rhombohedral ZnInGaO₄ (R3m), Nb(Zn), ordered model, charge +3, no free-carrier scattering, 1e20 defects/cm³
functional: PBEsol (partly with r2SCAN force constants) + T-matrix and Boltzmann transport
remark: the same calculation in r2SCAN missed its lab check on dopants that give free carriers; the defect's scattering is probably a little low; the real, disordered material conducts heat much less well
mean phonon-defect scattering rate at 0.5 THz (force-constant perturbation only): 0.092 ns⁻¹
mean phonon-defect scattering rate at 1 THz (force-constant perturbation only): 1.7 ns⁻¹
mean phonon-defect scattering rate at 1.5 THz (force-constant perturbation only): 14 ns⁻¹
mean phonon-defect scattering rate at 2 THz (force-constant perturbation only): 160 ns⁻¹
mean phonon-defect scattering rate at 3 THz (force-constant perturbation only): 53 ns⁻¹
mean phonon-defect scattering rate at 4 THz (force-constant perturbation only): 92 ns⁻¹

clean Cu(111) surface, reaction RuO4 → RuO3* + O* at a full inhibitor layer of trichloro(propyl)silane (bound by Si(nPr)Cl3 → SiC3H7Cl2* + Cl*; 2.0 per nm²), 1.48 nm² cell
functional: rev-vdW-DF2//r2SCAN+rVV10
remark: not checked against measurements; the inhibitors move aside, over an unknown barrier
ΔE_r for forming the adsorbed products from the non-interacting reactants: -2.99 eV

(2,4-dimethylpentadienyl)(ethylcyclopentadienyl)ruthenium adsorbed on Si(100)-(2×1), with one H on each dimer atom, coverage 0.85 per nm², intact
functional: r2SCAN+rVV10
deformation energy of the surface: 0.01 eV
adsorbate deformation energy: 0.03 eV
interaction energy between the deformed adsorbate and the deformed surface: -0.60 eV
change in nonlocal dispersion energy on adsorption: -0.52 eV

Ta(NMe2)5 adsorbed on hydroxylated α-Al2O3(0001), with 15.3 bridging OH per nm², coverage 0.73 per nm², intact
functional: RPBE-D3//r2SCAN+rVV10
remark: not checked against measurements
adsorption energy (negative if bound): -0.95 eV